## Ba-Mg-Bi compound Ba2MgBi2 [No. 36], for T = 600 K
r2SCAN+rVV10 results
ω at 50% κph accumulation: 27 cm⁻¹
ω at 90% κph accumulation: 65 cm⁻¹

## Ho2HfS5 [Pnma], at 600 K
r²SCAN results
ω at 50% κph accumulation: 41 cm⁻¹
ω at 90% κph accumulation: 109 cm⁻¹

## Li4Ta3NbO12 [R3]
r²SCAN results
total (electronic + ionic) dielectric constant: 38

## barium bismuth selenide (BaBi2Se4) [No. 63]
HSE06+SOC results
conductivity-to-relaxation-time ratio (undoped, a direction, 300 K): 0.00090 ×10¹⁸ per Ω m s
conductivity-to-relaxation-time ratio (undoped, a direction, 600 K): 0.14 ×10¹⁸ per Ω m s
conductivity-to-relaxation-time ratio (undoped, a direction, 900 K): 1.0 ×10¹⁸ per Ω m s
intrinsic b-axis conductivity per unit relaxation time (σb/τ) at room temperature: 0.00049 ×10¹⁸ per Ω m s
intrinsic b-axis conductivity per unit relaxation time (σb/τ) at T = 600 K: 0.074 ×10¹⁸ per Ω m s
intrinsic b-axis conductivity per unit relaxation time (σb/τ) at T = 900 K: 0.48 ×10¹⁸ per Ω m s